Crystal & System & Theory & Remark & Defect-induced initial-state Si 2p core-level shift for one atom 0.0 Å from the defect center [eV] & Defect-induced initial-state Si 2p binding-energy shift averaged over 3 atoms 2.3 Å from the defect center [eV] & Defect-induced initial-state O 1s binding-energy shift averaged over 2 atoms 3.3 Å from the defect center [eV] & Defect-induced initial-state O 1s core-level shift for one atom 3.4 Å from the defect center [eV] & Defect-induced Si 2p XPS binding energy shift in the initial-state approximation, averaged over the 2 atoms forming the lower-valued of 2 sets located 3.5 Å from the center of the defect [eV] & Defect-induced Si 2p core-level binding energy shift (initial-state approximation, single atom at 3.5 Å from the defect centre, higher-valued of 2 groups there) [eV] \\
\hline
SiO$_{2}$/Si(110) interface & Si dangling bond (backed by three Si, a centre of the Pb family) (charge +1; 1.1 Å into the Si from the interface; nearest its centre are Si at 0.0 Å, Si at 2.3 Å and Si at 2.3 Å) in a stack & PBEsol on HSE06 geometries & atoms' shifts narrowly missed their lab check; one small model of the interface & 1.38 & 0.56 & 0.44 & 0.41 & 0.41 & 0.47 \\